First-principles data

## Rh(111) bearing 1.0 terrace Cl per nm², etch step *RhCl + *Cl → RhCl2(g) (the Rh is an adatom, and takes Cl from the terrace), 0.99 nm² cell
rev-vdW-DF2//r2SCAN+rVV10 results
remark: not checked against measurements; its electronic state is in doubt; r2SCAN+rVV10's magnetism here may be an artefact; the open-shell product is less sure
reaction energy including product desorption: 4.19 eV
energy change on desorption of the gaseous product: 4.36 eV

## gas-phase dissociative ionization e⁻ + In(CH2Ph)Cl2 → InCl2⁺ + CH2Ph + 2 e⁻
PBE0-D3(BJ)//ωB97X-D3(BJ) results
remark: not checked against measurements
thermochemical threshold at 0 K: 10.19 eV

## amorphous Al2O3 with a surface OH density of 7.2 nm⁻², surface Al atom (bonded to 5 O, and to O of the adsorbate; 1.9 Å below the adsorbate-free surface's top heavy atom) beside intact adsorbed SiMe3(OMe), coverage 0.90 per nm²
r2SCAN+rVV10 results
remark: one small patch, and a learned potential made the glass; the surface is metastable, as it has a lower form
shortest Al–O bond: 1.83 Å
largest bonded Al–O distance: 2.15 Å
substrate–adsorbate bond distance d(Al–O): 1.98 Å

## gallium nitride (GaN) (P63mc), I2-type BSF on (0001), with 10×10²⁰ free holes per cm³
LDA on r2SCAN geometries results
remark: not checked against measurements
planar fault energy: 40.3 mJ/m²

## amorphous GaZnO_x (Ga/Zn = 5/1), Zn atom (bonded to 4 O; 3.52 Å from the defect) at an O vacancy (charge 0; the missing O was bonded to 3 Ga; nearest metals Ga at 1.4 Å, Ga at 1.5 Å, Ga at 2.1 Å, Ga at 3.2 Å and Ga at 3.3 Å)
LAK on r2SCAN geometries results
remark: such values missed their lab check; a learned potential made the glass; the sign means little, as η is near 1
⁶⁷Zn quadrupole coupling constant (C_Q): 21.0 MHz

## Mg-substituted polar orthorhombic ZrO2 with Mg on 3.12% of cation sites and 1.56% of the O sites vacant to compensate it, (001) film at -1% biaxial strain, one quasi-random Zr31MgO63 cell
LDA results
remark: not checked against measurements
unit-cell edge length a: 5.151 Å
b lattice parameter: 4.964 Å
c-axis lattice constant: 5.077 Å

## wurtzite GaN with In on 33.3% of the cation sites, (0001) film at -2% biaxial strain, one quasi-random Ga32In16N48 cell
r2SCAN+rVV10 results
effective coordination of Ga atoms: 4.0
mean interatomic distance from Ga to its bonded neighbors: 1.942 Å
effective coordination of In atoms: 4.0
mean interatomic distance from In to its bonded neighbors: 2.112 Å
effective coordination of N atoms: 3.8
mean interatomic distance from N to its bonded neighbors: 1.981 Å

## dissociation of adsorbed CH3CCH into adsorbed CH3CC and H on Ru(10-11)
r2SCAN+rVV10//rev-vdW-DF2 results
remark: the same calculation in rev-vdW-DF2 missed its lab check
intrinsic activation energy of the surface step, from the adsorbed reactant: 0.48 eV
transition-state energy relative to the gas-phase reactant: -3.15 eV

## amorphous 4:2:3 indium-gallium-zinc oxide, In atom (bonded to 5 O at 2.12 to 2.16 Å) (the lower in coupling of 2 such), defect-free, quenched sample 6
LAK on r2SCAN geometries results
remark: such values missed their lab check, which had only other elements; a learned potential made the glass
¹¹⁵In quadrupolar coupling constant C_Q: -123 MHz

## neutral aqueous hydrolysis of the Si–N linkage in a Si(OSiH3)2(NH2)-NHSiH3 cluster representing silicon oxynitride, 3 further explicit waters, in pure water, associative path
r2SCAN-D4/SMD//B3LYP-D4 results
remark: this method missed its lab check
ΔGRC relative to isolated reactants (T = 25 °C): 13.2 kJ mol⁻¹
free energy of activation from the separated reactants to the first transition state at 25 °C (Si–O bond formation with 3 hydrogen transfers): 66.7 kJ mol⁻¹
ΔG(INT1, adduct) at 25 °C relative to separated reactants: -10.6 kJ mol⁻¹
Gibbs free energy change from the isolated reactants to the second transition state (involving 2 H transfers) at 25 °C: 30.8 kJ mol⁻¹
Gibbs free energy of the second intermediate (adduct) relative to the separated reactants at 25 °C: 8.8 kJ mol⁻¹
Gibbs free energy of the product complex relative to the separated reactants at 25 °C: -41.9 kJ mol⁻¹

## amorphous HfO2 with a surface OH density of 6.7 nm⁻², Cl atom (bonded to Hf; accepting an H bond from O; one of 3 alike) of intact adsorbed HfCl4, coverage 0.84 per nm²
PBEsol ΔSCF on r2SCAN+rVV10 geometries results
remark: not checked against measurements; one small patch, and a learned potential made the glass
Cl 2p3/2 binding energy minus that of Cl bonded to Hf in gaseous HfCl4: -3.06 eV

## Mo (Im-3m), Cu on Mo's site next to a vacancy of Mo, in the lowest form on its migration path
r²SCAN results
remark: the same calculation in PBEsol missed its lab check
lowest eigenvalue of the elastic dipole tensor (positive for lattice expansion): -15.3 eV
intermediate eigenvalue of the elastic dipole tensor (positive for lattice expansion): -14.4 eV
elastic dipole tensor, max. principal value (> 0 for expansion): -14.4 eV

## PF2 adsorbed on Si-terminated Mo3Si(110)
rev-vdW-DF2 results
remark: this method missed its lab check
formation energy taking HF(g), PH3(g) and H2(g) as reference states: -1.79 eV

## Cl on O's site in amorphous In-Ga-Zn oxide (In:Ga:Zn = 2:3:1), at an O site originally bonded to Ga at 1.84 Å, Ga at 1.87 Å, In at 2.07 Å
HISS results
remark: a learned potential made the glass; not checked against measurements; one site in one model
O vacancy filling energy relative to ½Cl2 (q = 0 empty, q = +1 filled, EF at the CBM, negative if exothermic): -0.96 eV
O vacancy filling energy relative to ½Cl2 (q = +2 empty, q = +1 filled, EF at the CBM, negative if exothermic): -3.49 eV

## a-InGaZnO4 cooled at a rate of 3 × 10¹² K/s, Ga atom (bonded to 4 O; 2.40 Å from the defect) at interstitial H (charge +1; as a hydroxyl; nearest metals Ga at 2.4 Å, In at 2.6 Å, Zn at 2.7 Å, Zn at 2.7 Å and Ga at 2.9 Å)
r²SCAN results
remark: not checked against measurements; a learned potential made the glass; without the cell's charged background, about 0.2 eV higher per unit of positive charge; with the core hole its sign may differ
Ga 1s binding energy shift in the initial-state approximation, relative to the Ga mean in the pristine film: 0.24 eV
defect-induced initial-state shift in the Ga 1s binding energy of the same atom: 0.47 eV

## dissociative (e,2e) reaction of gas-phase TeI2 leading to neutral TeI and the I⁺ ion
B2GP-PLYP-D3(BJ)//ωB97X-D3(BJ) results
remark: not checked against measurements
thermochemical threshold at 0 K: 11.79 eV

## the gas-phase dissociative ionization e⁻ + GaMe2(acac) → GaMe2⁺ + acac + 2 e⁻, acac: acetylacetonato
PBE0-D3(BJ)//ωB97X-D3(BJ) results
remark: not checked against measurements
thermochemical threshold at 0 K: 10.48 eV

## the gas-phase dissociative ionization e⁻ + SnCl3(OSiMe3) → SnCl2(OSiMe3)⁺ (rearranged) + Cl + 2 e⁻
B2GP-PLYP-D3(BJ)//ωB97X-D3(BJ) results
remark: not checked against measurements
thermochemical threshold at 0 K: 10.27 eV

## antipolar Pbca phase of ZrO2 with 6.25% Ce substitution on the cation sublattice, clamped to the polar phase's (111) plane at -3% biaxial strain, in its own lowest orientation, one quasi-random Zr30Ce2O64 cell
r²SCAN results
remark: not checked against measurements
energy relative to the polar o-phase (Pca2_1) film: -8.9 meV per formula unit

## vertical stack of monolayer InSe (top) and polar monolayer α-In2Se3 (bottom), 1×1 on 1×1 cells, the polar layer strained to fit, the polar layer's dipole towards InSe, which lies on its fourfold side
optB86b-vdW results
remark: not checked against measurements
VBM energy with the top-side vacuum level set to zero: -5.229 eV
CB edge position vs. top vacuum level: -4.771 eV

## the reaction WOCl4* + Si* → WOCl3* + SiCl* on W(110)
harmonic transition-state theory on optB88-vdW//rev-vdW-DF2 results
remark: the same calculation in rev-vdW-DF2 missed its lab check on barriers; the barrier may be far too high, as the path may not begin at the reactant's lowest pose
log10 of the forward reaction rate per site in s⁻¹ at unit coverages and 200 °C: 4.6
log10 of the forward reaction rate per site in s⁻¹ at unit coverages and 300 °C: 6.1
log10 of the forward reaction rate per site in s⁻¹ at unit coverages and 400 °C: 7.1
log10 of the backward rate constant in site⁻¹ s⁻¹ at 300 °C and unit coverages: 0.6

## AlN:Mg,Ta (25 and 12.5 cat%, respectively), layered hexagonal structure with the layers fixed flat, clamped to the wurtzite phase's (0001) plane at -1% biaxial strain, one quasi-random Al30Mg12Ta6N48 cell
r²SCAN results
remark: not checked against measurements
ΔE relative to the wurtzite film: 304.4 meV per formula unit

## clean W(110) vs. amorphous SiO2 with 4.1 OH/nm², initial uptake of bis(cyclopentadienyl)dimethylhafnium after the inhibitor bis(dimethylamino)dimethylsilane (100 Pa; a full layer wherever it stays), precursor at 10 Pa
transition-state theory on rev-vdW-DF2//r2SCAN+rVV10 (no better than guessing on published processes) results
remark: this method missed its lab check on sticking probabilities; first steps on ideal surfaces, not a film's selectivity; one patch of a glass that a learned potential made; the limits are for a further step that takes 1 s or no time; the slab has a lower form; this approach missed its lab check on selectivity; uptake on SiO2 is rough; uptake on W(110) is rough
lower bound on log10 of the ratio of uptake rates, W(110) to SiO2, at 150 °C: -12.4
lower bound on log10 of the ratio of uptake rates, W(110) to SiO2, at 250 °C: -12.7
upper limit of log10(R_W(110)/R_SiO2) for uptake at 150 °C: -6.6
upper limit of log10(R_W(110)/R_SiO2) for uptake at 250 °C: -5.6

## α-cristobalite SiO2(101) with 4.9 single silanols per nm², reaction O-SiH(NMe2)2* + NH2 → O-Si(NMe2)2* + NH3 (hydrogen abstraction by a radical; following O-H* + SiH(NMe2)3 → O-SiH(NMe2)2* + HNMe2; the grafted Si is bonded to one O of the surface), 1.63 nm² cell
HSE06-D3(BJ)//r2SCAN+rVV10 results
remark: not checked against measurements; no other adsorption site was searched
reactant adsorption energy (negative if bound): -0.33 eV